r2SCAN run on ScAuO2 in R-3m, #166 finished: hole effective mass (harmonic mean over directions) = 0.405 m₀, polycrystalline shear modulus in the Voigt-Reuss-Hill approximation = 44.33 GPa, VRH Young's modulus = 121.1 GPa, C11 = 216.0 GPa, C12 = 75.73 GPa